Computed values

compound, space group, case, theory, remark, result
periclase (magnesium oxide), -, "B-Li pair (B_Mg–Li_Mg), charge -1, spin 1/2, about Cs symmetry, nucleus: O with 1 B at 1.51 Å, 4 Mg at 2.07 to 2.33 Å and 1 Li at 2.13 Å, 1.51 Å from the atom with the most spin, mean of 2 alike", PBEsol on HSE06 geometries, -, isotropic ¹⁷O HFCC -68.2 MHz; anisotropic ¹⁷O hyperfine coupling constant b (A∥ = a + 2b) -5.49 MHz; ¹⁷O quadrupole coupling constant -4.49 MHz; site spin magnetisation (Voronoi-cell integration) 0.042 electrons
sapphire (alumina), -, "C-La pair (C_O–La_Al), charge -1, spin 1/2, about C1 symmetry, nucleus: O with 4 Al at 1.84 to 2.04 Å, 2.68 Å from the atom with the most spin", PBEsol on HSE06 geometries, -, isotropic ¹⁷O HFCC -21.4 MHz; anisotropic ¹⁷O hyperfine coupling constant b (A∥ = a + 2b) -6.66 MHz; ¹⁷O quadrupole coupling constant 2.52 MHz; site spin magnetisation (Voronoi-cell integration) 0.045 electrons
monoclinic zirconia, -, "F-Y pair (F_O–Y_Zr), charge +1, spin 1/2, on the O site with 3 Zr at a mean 2.09 Å, about C1 symmetry, nucleus: O with 2 Zr at 2.16 to 2.18 Å and 1 Y at 2.40 Å, with the most spin", DD-PBE0 on HSE06 geometries, -, isotropic ¹⁷O HFCC -39.9 MHz; anisotropic ¹⁷O hyperfine coupling constant b (A∥ = a + 2b) -115 MHz; ¹⁷O quadrupole coupling constant -13.9 MHz; site spin magnetisation (Voronoi-cell integration) 0.776 electrons
α-quartz GeO2, P3121, "Al on Ge's site next to Hf on Ge's site, charge 0, spin 1/2, about C1 symmetry, nucleus: O with 1 Al at 1.81 Å and 1 Hf at 2.03 Å, with the most spin", r2SCAN on HSE06 geometries, "HSE06, which gave the structure, may spread the hole too far; in a test radical the isotropic part was over 25% off the all-electron value", isotropic ¹⁷O HFCC -73.5 MHz; anisotropic ¹⁷O hyperfine coupling constant b (A∥ = a + 2b) -93.4 MHz
hafnon (hafnium silicate), -, "vacant Si site (Vac_Si), charge +2, spin 2, about Cs symmetry, nucleus: O with 1 O at 1.32 Å and 1 Hf at 2.27 Å, 6.44 Å from the atom with the most spin", r2SCAN on HSE06 geometries, "a lower, rearranged state exists; the state is in doubt; in a test radical the isotropic part was over 25% off the all-electron value", isotropic ¹⁷O HFCC -18.8 MHz; anisotropic ¹⁷O hyperfine coupling constant b (A∥ = a + 2b) -23.4 MHz
monoclinic hafnium oxide, P2_1/c, "F-Lu pair (F_O–Lu_Hf), charge +1, spin 1/2, on the O site with 3 Hf at a mean 2.08 Å, about C1 symmetry, nucleus: O with 3 Hf at 2.06 to 2.17 Å, 2.52 Å from the atom with the most spin", DD-PBE0 on HSE06 geometries, -, isotropic ¹⁷O HFCC -26.7 MHz; anisotropic ¹⁷O hyperfine coupling constant b (A∥ = a + 2b) -29.2 MHz; ¹⁷O quadrupole coupling constant -2.86 MHz; site spin magnetisation (Voronoi-cell integration) 0.177 electrons
HfZrO4 (HZO), Pc, "Sc-Si pair (Sc_Hf–Si_Hf), polar orthorhombic phase, Hf and Zr in alternate (001) planes, charge 0, spin 1/2, about C1 symmetry, nucleus: O with 1 Sc at 2.04 Å, 1 Zr at 2.10 Å and 1 Hf at 2.17 Å, 2.93 Å from the atom with the most spin", DD-PBE0 on HSE06 geometries, "a lower, rearranged state exists", isotropic ¹⁷O HFCC -4.45 MHz; anisotropic ¹⁷O hyperfine coupling constant b (A∥ = a + 2b) -3.83 MHz; ¹⁷O quadrupole coupling constant 1.35 MHz; site spin magnetisation (Voronoi-cell integration) 0.021 electrons
hexagonal La2O3, P-3m1, "Zn on La's site, charge +2, spin 3/2, about C3v symmetry, nucleus: O with 1 Zn at 2.00 Å and 3 La at 2.43 to 2.61 Å, 3.13 Å from the atom with the most spin, mean of 3 alike", HSE06, "a lower, rearranged state exists; the ground state is unsure", isotropic ¹⁷O HFCC -2.29 MHz; anisotropic ¹⁷O hyperfine coupling constant b (A∥ = a + 2b) -2.02 MHz; ¹⁷O quadrupole coupling constant -2.73 MHz; asymmetry of the EFG tensor 0.54; site spin magnetisation (Voronoi-cell integration) 0.057 electrons; s-orbital spin population in the atom's PAW sphere 0.001 electrons
beta-gallium oxide, C2/m, "C-Fe pair (C_O–Fe_Ga), charge +3, spin 2, on the Ga site with 6 O at a mean 2.00 Å and the O site with 3 Ga at a mean 1.87 Å, about Cs symmetry, nucleus: O with 3 Ga at 1.87 to 2.09 Å and 1 Fe at 2.15 Å, 2.15 Å from the atom with the most spin", HSE06, -, isotropic ¹⁷O HFCC -11.2 MHz; anisotropic ¹⁷O hyperfine coupling constant b (A∥ = a + 2b) -2.70 MHz; ¹⁷O quadrupole coupling constant 3.39 MHz; asymmetry of the EFG tensor 0.64; site spin magnetisation (Voronoi-cell integration) 0.058 electrons; s-orbital spin population in the atom's PAW sphere 0.005 electrons
rutile TiO2, P42/mnm, "Al on Ti's site next to F on O's site, charge +1, spin 1/2, about C1 symmetry, nucleus: O with 3 Ti at 1.93 to 1.98 Å, 2.74 Å from the atom with the most spin, mean of 2 alike", HSE06, -, isotropic ¹⁷O HFCC -3.12 MHz; anisotropic ¹⁷O hyperfine coupling constant b (A∥ = a + 2b) -3.25 MHz; ¹⁷O quadrupole coupling constant 1.64 MHz; asymmetry of the EFG tensor 0.84; site spin magnetisation (Voronoi-cell integration) 0.017 electrons; s-orbital spin population in the atom's PAW sphere 0.001 electrons
wurtzite ZnO, P63mc, "Rh on Zn's site, charge +2, spin 1/2, about Cs symmetry, nucleus: O with 1 Rh at 1.93 Å and 3 Zn at 2.00 to 2.09 Å, 1.93 Å from the atom with the most spin, mean of 2 alike", HSE06, -, isotropic ¹⁷O HFCC -35.1 MHz; anisotropic ¹⁷O hyperfine coupling constant b (A∥ = a + 2b) -23.1 MHz; ¹⁷O quadrupole coupling constant 5.09 MHz; asymmetry of the EFG tensor 0.80; site spin magnetisation (Voronoi-cell integration) 0.130 electrons; s-orbital spin population in the atom's PAW sphere 0.004 electrons
h-BN, P63/mmc, "Al on B's site next to O on N's site, at the measured lattice, charge 0, spin 1/2, about Cs symmetry, nucleus: O with 2 B at 1.43 Å and 1 Al at 1.88 Å, part of the defect, 3.26 Å from the atom with the most spin", DD-PBE0 on HSE06 geometries, -, isotropic ¹⁷O HFCC -56.4 MHz; anisotropic ¹⁷O hyperfine coupling constant b (A∥ = a + 2b) -6.91 MHz; ¹⁷O quadrupole coupling constant -5.33 MHz; site spin magnetisation (Voronoi-cell integration) 0.056 electrons
cubic yttrium oxide, Ia-3, "Ca-N pair (Ca_Y–N_O), charge -1, spin 1/2, on the Y site with 6 O at a mean 2.28 Å, about C1 symmetry, nucleus: O with 4 Y at 2.26 to 2.31 Å, 3.0 Å from the atom with the most spin", DD-PBE0 on HSE06 geometries, -, isotropic ¹⁷O HFCC -10.3 MHz; anisotropic ¹⁷O hyperfine coupling constant b (A∥ = a + 2b) -4.71 MHz; site spin magnetisation (Voronoi-cell integration) 0.028 electrons